Simulation summary

PBE gives orthorhombic InSc₃N₄ (Pmm2, No. 25) (+2% equibiaxial strain in (001)) an electron effective mass of 0.37 m_e. GFN1-xTB (tight binding) gives a sheet of MoSSe (+3% biaxial strain in its plane) an electron effective mass of 0.55 m_e. LDA predicts that Ge2SiN4 (P21/m) has an electron effective mass of 0.36 m_e. r2SCAN gives LaLuTaNbO8 (P2) (+2% biaxial strain in the (010) plane) (remark: doubtful) an electron effective mass of 2.98 m_e. LDA predicts that trigonal lithium indium sulfide (P3m1, No. 156) has an electron effective mass of 0.16 m_e. PBE predicts that orthorhombic Al₄P₃As (Amm2, No. 38) has an electron effective mass of 0.31 m_e. PBE predicts that ScInSiGeO7 (P1) (-2.4% biaxial strain in the (001) plane) has an electron effective mass of 0.45 m_e. TPSS gives tetragonal ZrPCl (P4̄m2, No. 115) (under an applied pressure of 1 GPa) an electron effective mass of 0.24 m_e. LDA gives HgPbSe2 (P3m1) an electron effective mass of 0.12 m_e. PW91 predicts that cubic barium titanium oxide (Pm3̄m, No. 221) (+3.6% shear, axes [110] and [001]) has an electron effective mass of 0.58 m_e. When BaTiO3 (P4mm) is measured, the electron mass is 6.5 m_e (n-type). PBE gives Cs3MgCl5 (I4/mcm) an electron effective mass of 0.42 m_e. r2SCAN+rVV10 gives Y2HfGeO7 (Cm) (at 2.5 GPa) an electron effective mass of 0.60 m_e. RPBE predicts that tetragonal scandium oxysulphide (I4/mmm, No. 139) has an electron effective mass of 5.00 m_e. PBE+D3(BJ) gives monoclinic WMoS₂Se₂ (Cm, No. 8) (+3.6% uniaxial deformation along [001]) (remark: doubtful) an electron effective mass of 0.71 m_e. revPBE+D3(BJ) predicts that orthorhombic CuBiPCl (Pmn2₁, No. 31) has an electron effective mass of 0.24 m_e. r2SCAN+rVV10 gives Mg3GeO4 (Cm) an electron effective mass of 0.47 m_e. PBEsol predicts that trigonal ScInAl₂O₆ (P3̄m1, No. 164) has an electron effective mass of 0.43 m_e. PBEsol gives tetragonal CsGeI₂Br (P4/mmm, No. 123) (remark: doubtful: the gap is so narrow that the bands may be inverted) an electron effective mass of 0.06 m_e. r2SCAN+D3(BJ) predicts that monoclinic Hf₃ZrSe₈ (C2/m, No. 12) (-2% equibiaxial strain in (100)) (remark: doubtful) has an electron effective mass of 0.41 m_e. PBE+D3 predicts that orthorhombic antimony sulfide bromide (Pnma, No. 62) (+1% equibiaxial strain in (010)) has an electron effective mass of 0.37 m_e. PBEsol predicts that cubic CsPbBr3 (Pm-3m) has an electron effective mass of 0.19 m_e. PBEsol gives rhombohedral Ga₅PAs₄ (R3m, No. 160) (+1% equibiaxial strain in (0001)) an electron effective mass of 0.02 m_e. PBEsol gives Sc3Al2N5 (R-3m) (+1.5% shear strain between [1-100] and [0001]) (remark: doubtful) an electron effective mass of 0.32 m_e. PBEsol predicts that tetragonal RbScTi₂O₆ (I4̄2m, No. 121) has an electron effective mass of 1.28 m_e. r2SCAN gives B6O (R-3m) (-3% uniaxial strain along [0001]) an electron effective mass of 0.33 m_e. r2SCAN+D3(BJ) gives trigonal Al₄Se₃S (P3m1, No. 156) an electron effective mass of 0.61 m_e. LDA gives A-lanthanum(III) oxide (remark: doubtful) an electron effective mass of 1.24 m_e. PBEsol gives rhombohedral Rb₂SeCl₃I₃ (R3m, No. 160) an electron effective mass of 0.41 m_e. GLLB-SC gives tetragonal LiBaGaP₂ (I4̄m2, No. 119) (+1% uniaxial deformation along [001]) an electron effective mass of 0.37 m_e. PBE gives trigonal Al₂BN₃ (P3m1, No. 156) (under an applied pressure of 2 GPa) (remark: doubtful) an electron effective mass of 0.67 m_e. LDA gives cubic LiCdF₃ (Pm3̄m, No. 221) an electron effective mass of 0.28 m_e. mBJ gives Ta3NbN4 (C2) (+3.38% shear strain between [010] and [100]) (remark: doubtful) an electron effective mass of 0.51 m_e.